First-principles data

| Formula | Space group | Theory | Remark | Result |
|---|---|---|---|---|
| BClCsH3O3 | #143 | r2SCAN | - | calculated minimum direct energy gap 5.73 eV |
| BePtSi3 | #156 | r2SCAN | - | net spin moment 0.00 μ_B/atom |
| H4LaNO8S2 | #11 | HSE06 | - | calculated band-gap energy 7.50 eV |
| AsCsO2 | #12 | r2SCAN+rVV10 | - | net spin moment 0.00 μ_B/atom |
| BaCeKO6Ta | #216 | HSE06 | - | calculated band-gap energy 3.95 eV |
| Bi5La3Li | #193 | PBEsol, at 300 K with vibrations | - | mean atomic volume at T = 300 K from the PBEsol functional with lattice vibrations 29.57 Å^3/atom |
| TaMoTe4 | R3m | r2SCAN+rVV10 | - | mean atomic volume 26.6 Å^3/atom |
| TiGeO4 | Cmmm | r2SCAN | without LO-TO splitting | highest Γ-point phonon frequency 826 cm^-1 |